Calculated properties

compound & case & functional & remark & result \\
\hline
silicon nitride wet-etch step in which water, aided by H3PO4, cleaves the Si-N bond of the model cluster Si(NH2)3-NHSi(NH2)3 in aqueous solution & 1 M etchant, 3 more waters treated explicitly, associative channel & LC-ωPBE-D3(BJ)/SMD//B3LYP-D4 & this method missed its lab check; probably overstates the barrier, as another protonated group would leave first; ωB97M-V's Si-N barriers are far below those from measured etch rates & ΔG‡ at 25 °C (maximum rise in G from the reactants or any prior on- or off-path minimum) 48.6 kJ/mol; base-10 logarithm of the per-bond Eyring rate in s⁻¹ at 25 °C and an etchant concentration of 1 mol L⁻¹ 4.3 \\
aqueous cleavage of the B-O bond of [B(OH)3-OSiH3]⁻ (a cluster model of borosilicate glass) by water (helped by H3PO4) & 3 additional explicit water molecules, 1 M etchant, dissociative pathway & LC-ωPBE-D3(BJ)/SMD//B3LYP-D4 & this method missed its lab check & ΔG‡ at 25 °C (maximum rise in G from the reactants or any prior minimum) 46.2 kJ/mol; base-10 logarithm of the per-bond Eyring rate in s⁻¹ at 25 °C and an etchant concentration of 1 mol L⁻¹ 4.7 \\
Si–N bond-breaking reaction of Si(NHSiH3)3-NH2 (a cluster representing silicon nitride) with HF and H3PO4 in water & reactants plus 3 explicit H2O, preformed etchant complex conc. 1 M, associative mechanism & PBE0-D3(BJ)/SMD//B3LYP-D4 & this method missed its lab check; ωB97M-V's Si-N barriers are far below those from measured etch rates & ΔG‡ at 25 °C (maximum rise in G from the reactants or any prior on- or off-path minimum) 70.1 kJ/mol; lg(k/s⁻¹) per bond from Eyring theory at 25 °C and c(preassociated etchant) = 1 mol/L 0.5 \\
reaction of the SiO2 model cluster Si(OH)3-OSi(OH)3 with HF2⁻ and NH4⁺ in water that breaks the Si–O bond & extra explicit H2O: 3, etchant: 1 mol/L, preassociated, mechanism: associative, path: alternative to lowest found & LC-ωPBE-D3(BJ)/SMD//B3LYP-D4 & this method missed its lab check & ΔG‡ at 25 °C (maximum rise in G from the reactants or any prior minimum) 46.9 kJ/mol \\
silicon nitride wet-etch step in which two HF molecules cleave the Si-N bond of the model cluster SiF3-NHSiH3 in water & reactants plus 3 explicit H2O, preformed etchant complex conc. 1 M, associative mechanism & ωB97M-V/SMD//B3LYP-D4 & this method missed its lab check; rough, as its top isn't a saddle; ωB97M-V's Si-N barriers are far below those from measured etch rates & ΔG‡ at 25 °C (maximum rise in G from the reactants or any prior minimum) 42.7 kJ/mol; lg(k/s⁻¹) per bond from Eyring theory at 25 °C and c(preassociated etchant) = 1 mol/L 5.3 \\
combined attack of HF(aq) and H3O⁺(aq) that cleaves the Si–N bond in silicon nitride modeled as the cluster Si(NH2)3-NH2 & reactants plus 3 explicit H2O, preformed etchant complex conc. 1 M, associative mechanism & PBE0-D3(BJ)/SMD//B3LYP-D4 & this method missed its lab check; ωB97M-V's Si-N barriers are far below those from measured etch rates & ΔG‡ at 25 °C (maximum rise in G from the reactants or any prior minimum) 38.2 kJ/mol; lg(k/s⁻¹) per bond from Eyring theory at 25 °C and c(preassociated etchant) = 1 mol/L 6.1 \\
oxidation of the Ga–As bond in the GaAs cluster model GaCl2(H2O)-AsH2 by Br2 in aqueous solution & reactants plus 3 explicit H2O, etchant conc. 1 M, multistep oxidative route & r2SCAN-D4/SMD//B3LYP-D4 & this method missed its lab check; the metal has fewer neighbors than in many solids, so may react far more easily than its film; the metal may hold too few waters; ωB97M-V's barriers on metals are below measured ones & ΔG‡ at 25 °C (maximum rise in G from the reactants or any prior minimum) 92.4 kJ/mol; base-10 logarithm of the per-bond Eyring rate in s⁻¹ at 25 °C and an etchant concentration of 1 mol L⁻¹ -3.4 \\
Hf–N bond-breaking step in wet etching of surface-oxidized hafnium nitride by aqueous HF with H3O⁺ (Hf(OH)3-NHHf(OH)3 cluster) & microsolvated by 3 additional H2O, c(preassociated etchant) = 1 mol/L, entering ligand first adds to the metal center & LC-ωPBE-D3(BJ)/SMD//B3LYP-D4 & this method missed its lab check; rough, as its top isn't a saddle; the metal has fewer neighbors than in many solids, so may react far more easily than its film; the metal may hold too few waters; ωB97M-V's barriers on metals are below measured ones; forms with a further bridge, which can be much lower, were left out & ΔG‡ at 25 °C (maximum rise in G from the reactants or any prior minimum) 68.8 kJ/mol; lg(k/s⁻¹) per bond from Eyring theory at 25 °C and c(preassociated etchant) = 1 mol/L 0.7 \\
H2PO4⁻-assisted hydrolysis of the Si–N bond in Si(OH)3-NHSiH3 (a silicon nitride cluster model) in aqueous solution & with 3 extra explicit water molecules and 1 M etchant, via an associative route other than the lowest route identified & PBE0-D3(BJ)/SMD//B3LYP-D4 & this method missed its lab check; ωB97M-V's Si-N barriers are far below those from measured etch rates & ΔG‡ at 25 °C (maximum rise in G from the reactants or any prior minimum) 58.4 kJ/mol \\
the aqueous oxidation of the Si-Si bond of SiF2-Si on an edge of a ten-atom cage cut from silicon and capped with H, as on a (100) face (a cluster model of silicon) by HO2⁻ & 3 further explicit waters, etchant at 1 mol/L, an alternative to the lowest path found, multistep oxidation & LC-ωPBE-D3(BJ)/SMD//B3LYP-D4 & this method missed its lab check; rough, as a constrained structure stands in for a saddle & ΔG‡ at 25 °C (maximum rise in G from the reactants or any prior minimum) 42.7 kJ/mol \\
aqueous wet-etch step in which two HF together break the Si-O bond of the SiO2 model SiF3-OSiH3 & reactants plus 3 explicit H2O, preformed etchant complex conc. 1 M, associative mechanism & LC-ωPBE-D3(BJ)/SMD//B3LYP-D4 & this method missed its lab check & ΔG‡ at 25 °C (maximum rise in G from the reactants or any prior minimum) 31.7 kJ/mol; lg(k/s⁻¹) per bond from Eyring theory at 25 °C and c(preassociated etchant) = 1 mol/L 7.2 \\
aqueous-phase hydrolysis of the Al-N linkage by water in the Al(OH)2(H2O)-NHAl(OH)2(H2O) cluster representing AlN & 3 extra explicit H2O, pure water, hydrolysis reaction & ωB97M-V/SMD//B3LYP-D4 & this method missed its lab check; the metal has fewer neighbors than in many solids, so may react far more easily than its film; the metal may hold too few waters; ωB97M-V's barriers on metals are below measured ones; forms with a further bridge, which can be much lower, were left out & ΔG‡ at 25 °C (maximum rise in G from the reactants or any prior minimum) 61.4 kJ/mol; decadic logarithm of the Eyring–Polanyi rate per bond in s⁻¹ at 25 °C in neat water 2.0 \\
aqueous cleavage of the Si-O bond of Si(OH)3-OC2H5 (a cluster model of deposited SiO2) by acid hydrolysis with H3O⁺ & 1 M etchant, 3 more waters treated explicitly, associative channel & ωB97M-V/C-PCM//B3LYP-D4 & this method missed its lab check; probably too high, as the hydronium must stay beside the bond & ΔG‡ at 25 °C (maximum rise in G from the reactants or any prior minimum) 66.9 kJ/mol; base-10 logarithm of the per-bond Eyring rate in s⁻¹ at 25 °C and an etchant concentration of 1 mol L⁻¹ 1.1 \\
aqueous-phase hydrolysis of the In-As linkage by water in the InCl2(H2O)-AsH2 cluster representing InAs & 3 extra explicit H2O, pure water, hydrolysis reaction & PBE0-D3(BJ)/SMD//B3LYP-D4 & this method missed its lab check; the metal has fewer neighbors than in many solids, so may react far more easily than its film; the metal may hold too few waters; ωB97M-V's barriers on metals are below measured ones & ΔG‡ at 25 °C (maximum rise in G from the reactants or any prior minimum) 75.3 kJ/mol; decadic logarithm of the Eyring–Polanyi rate per bond in s⁻¹ at 25 °C in neat water -0.4 \\
the aqueous cleavage of the Si-O bond of Si(OH)3-OSi(OH)3 (a cluster model of SiO2) by OH⁻ & no further explicit waters, etchant at 1 mol/L, associative path & r2SCAN-D4/SMD//B3LYP-D4 & this method missed its lab check; with so few waters the separated reactants lie too high, so the etchant seems too reactive & ΔG‡ at 25 °C (maximum rise in G from the reactants or any prior minimum) 40.4 kJ/mol; base-10 logarithm of the per-bond Eyring rate in s⁻¹ at 25 °C and an etchant concentration of 1 mol L⁻¹ 5.7 \\
wet-etch step in which HF and H3O⁺ in water jointly break the Si-O bond of the SiO2 cluster model Si(OH)3-OSi(OH)F2 & reactants plus 3 explicit H2O, preformed etchant complex conc. 1 M, associative mechanism & ωB97M-V/SMD//B3LYP-D4 & this method missed its lab check & ΔG‡ at 25 °C (maximum rise in G from the reactants or any prior minimum) 58.8 kJ/mol; lg(k/s⁻¹) per bond from Eyring theory at 25 °C and c(preassociated etchant) = 1 mol/L 2.5 \\
aqueous cleavage of the Si-O bond of Si(OH)-O at a corner of the cage Si4O6, whose other corners bear H (a cluster model of SiO2) by HF with H3O⁺ & reactants plus 3 explicit H2O, preformed etchant complex conc. 1 M, associative mechanism & PBE0-D3(BJ)/SMD//B3LYP-D4 & this method missed its lab check & ΔG‡ at 25 °C (maximum rise in G from the reactants or any prior minimum) 50.0 kJ/mol; lg(k/s⁻¹) per bond from Eyring theory at 25 °C and c(preassociated etchant) = 1 mol/L 4.0 \\
aqueous cleavage of the Si-N bond of Si(NHSiH3)2F-NHSiH3 (a cluster model of silicon nitride) by NH2OH (by its O) & 1 M etchant, 3 more waters treated explicitly, associative channel & LC-ωPBE-D3(BJ)/SMD//B3LYP-D4 & this method missed its lab check; ωB97M-V's Si-N barriers are far below those from measured etch rates & ΔG‡ at 25 °C (maximum rise in G from the reactants or any prior minimum) 65.8 kJ/mol; base-10 logarithm of the per-bond Eyring rate in s⁻¹ at 25 °C and an etchant concentration of 1 mol L⁻¹ 1.3 \\
oxidative attack of HO2⁻ on the Si–Si bond of the Si(SiH3)(OH)F–SiH3 cluster model of Si in water & reactants plus 3 explicit H2O, etchant conc. 1 M, multistep oxidative route & PBE0-D3(BJ)/SMD//B3LYP-D4 & this method missed its lab check & ΔG‡ at 25 °C (maximum rise in G from the reactants or any prior minimum) 43.5 kJ/mol; base-10 logarithm of the per-bond Eyring rate in s⁻¹ at 25 °C and an etchant concentration of 1 mol L⁻¹ 5.2 \\
aqueous cleavage of the Ge-F bond of Ge(OH)3-F by H2O2 (keeping its O-O bond) & 1 M etchant, 3 more waters treated explicitly, associative channel & PBE0-D3(BJ)/SMD//B3LYP-D4 & this method missed its lab check & ΔG‡ at 25 °C (maximum rise in G from the reactants or any prior minimum) 50.3 kJ/mol; base-10 logarithm of the per-bond Eyring rate in s⁻¹ at 25 °C and an etchant concentration of 1 mol L⁻¹ 4.0 \\
breaking of the Si-N bond in a cluster model of SiCN, Si(OH)3-NHSi(CH3)3, on reaction with OH⁻ in the aqueous phase & 1 M etchant, 3 more waters treated explicitly, associative channel & ωB97M-V/C-PCM//B3LYP-D4 & this method missed its lab check; ωB97M-V's Si-N barriers are far below those from measured etch rates & ΔG‡ at 25 °C (maximum rise in G from the reactants or any prior minimum) 55.7 kJ/mol; base-10 logarithm of the per-bond Eyring rate in s⁻¹ at 25 °C and an etchant concentration of 1 mol L⁻¹ 3.0 \\
aqueous cleavage of the Sb-O bond of Sb(OH)2-OSb(OH)2 (a cluster model of the native oxide of a III-V compound of Sb) by HF2⁻ & 1 M etchant, 3 more waters treated explicitly, associative channel & PBE0-D3(BJ)/SMD//B3LYP-D4 & this method missed its lab check & ΔG‡ at 25 °C (maximum rise in G from the reactants or any prior minimum) 28.8 kJ/mol; base-10 logarithm of the per-bond Eyring rate in s⁻¹ at 25 °C and an etchant concentration of 1 mol L⁻¹ 7.8 \\
the aqueous cleavage of the Ti-O bond of Ti(OH)3-OSi(OH)3 (a cluster model of a silicate of Ti) by HCl & 3 further explicit waters, etchant at 1 mol/L, its parts already together, a path on which the metal first binds the new group & r2SCAN-D4/SMD//B3LYP-D4 & this method missed its lab check; the metal has fewer neighbors than in many solids, so may react far more easily than its film; the metal may hold too few waters; ωB97M-V's barriers on metals are below measured ones; forms with a further bridge, which can be much lower, were left out & ΔG‡ at 25 °C (maximum rise in G from the reactants or any prior minimum) 34.1 kJ/mol; lg(k/s⁻¹) per bond from Eyring theory at 25 °C and c(preassociated etchant) = 1 mol/L 6.8 \\
F⁻ attack on the germanium model cluster GeH(OH)2-GeH3 with Ge–Ge bond rupture in aqueous solution & with 3 extra explicit water molecules and 1 M etchant, via an associative route other than the lowest route identified & PBE0-D3(BJ)/SMD//B3LYP-D4 & this method missed its lab check; ωB97M-V's barriers for Ge and SiGe are far above those from measured etch rates & ΔG‡ at 25 °C (maximum rise in G from the reactants or any prior minimum) 118.4 kJ/mol \\